Computed values

DFT (PBEsol) gives tetragonal CsNaOsO₄ [I-4] (remark: doubtful) an average ε_∞ of 2.627 and an orientationally averaged refractive index in the long-wavelength limit of 1.621.